DFT-LDA gives intermetallic AgAl3 [Cmmm, #65] a near-Fermi-level density of states (DOS, window half-width ≈ 0.2 eV) of 0.353 states/eV per atom and a Fermi-surface average of vF of 10.68 10⁵ m/s.
LDA (VWN) predicts that beta-molybdenum monoboride has a near-Fermi-level density of states (DOS, window half-width ≈ 0.2 eV) of 0.452 states/eV per atom and a Fermi-surface average of vF of 5.736 10⁵ m/s.
RPBE predicts that VWCO [R3m, #160] has a near-Fermi-level density of states (DOS, window half-width ≈ 0.2 eV) of 0.434 states/eV per atom and a Fermi-surface average of vF of 4.049 10⁵ m/s.
WC gives wolfram a near-Fermi-level density of states (DOS, window half-width ≈ 0.2 eV) of 0.454 states/eV per atom and a Fermi-surface average of vF of 8.261 10⁵ m/s.
r2SCAN meta-GGA predicts that α-calcium metal (biaxial ε∥ = -3%, (001) plane) has a near-Fermi-level density of states (DOS, window half-width ≈ 0.2 eV) of 1.170 states/eV per atom, a Fermi-surface average of vF of 4.467 10⁵ m/s, a free-carrier plasma energy averaged over all directions of 4.550 eV, an in-plane Drude plasma frequency of 4.578 eV, a c-axis unscreened plasma energy of 4.493 eV and an orientation-averaged ρλ product of 12.90 10⁻¹⁶ Ω m².
DFT (PBE) predicts that tantalum(IV) carbide [P-6m2, #187] (lattice fixed to that of TaN) has a near-Fermi-level density of states (DOS, window half-width ≈ 0.2 eV) of 0.741 states/eV per atom and a Fermi-surface average of vF of 4.033 10⁵ m/s.
DFT (PBEsol) predicts that Hf4CN2 [I4/mmm, #139] has a near-Fermi-level density of states (DOS, window half-width ≈ 0.2 eV) of 0.467 states/eV per atom, a G_VRH of 124.4 GPa, a Young's modulus (Voigt–Reuss–Hill average) of 315.7 GPa, a stiffness matrix element C11 of 427.8 GPa, a stiffness matrix element C12 of 159.7 GPa and a stiffness matrix element C13 of 121.6 GPa.
PW91 predicts that intermetallic LuIn3 [Pm-3m, #221] has a near-Fermi-level density of states (DOS, window half-width ≈ 0.2 eV) of 0.407 states/eV per atom.